PBE gives Cd₄Se₃S (space group P-43m) a mixing enthalpy with respect to F-43m CdS and F-43m CdSe of 4.399 meV atom⁻¹.